Pd3PtAu2In6 (space group Immm) / PBEsol / computed band gap: 0.0 eV
CaLaGaSi (space group Amm2, No. 38) / optB86b-vdW / computed band gap: 0.0 eV